According to PBE0, BaMgP2Sr (Cmc21, No. 36) has a theoretical smallest direct gap of 2.555 eV, a Voigt–Reuss–Hill shear modulus of 28.69 GPa, a modulus of elasticity (Hill average) of 70.75 GPa, a polycrystalline Poisson's ratio ν (Hill average) of 0.233, a polycrystalline longitudinal sound velocity of 4.764 km s⁻¹ and a transverse acoustic velocity vT in polycrystalline form of 2.810 km s⁻¹.

At the hybrid DFT (HSE06) level, Al2AsP (P21/m, No. 11) shows a theoretical smallest direct gap of 1.022 eV.

According to hybrid DFT (HSE06), Ba2SrNP (P4/mmm) has a theoretical smallest direct gap of 0.440 eV and a directionally averaged hole effective mass (harmonic mean) of 0.376 m_0.

According to hybrid DFT (HSE06), BePbSSe (R3m, No. 160) has a theoretical smallest direct gap of 2.818 eV.